First-principles data

reaction Ru(CH3C(CH)CHC(CH2)CH3)(dmpd)* → Ru(dmpd)* + CH3C(CH)CHC(CH2)CH3* on Ru(10-15), dmpd: 2,4-dimethylpentadienyl; rev-vdW-DF2 (remark: the barrier may be far too high, as the path may not begin at the reactant's lowest pose); Ru-C distance in the transition state (breaking bond) 3.05 Å; magnitude of the transition state's imaginary frequency (rigid slab) 56 cm-1; net Bader charge on the adsorbate in the transition state -0.87 e; zero-point correction to the forward barrier -0.03 eV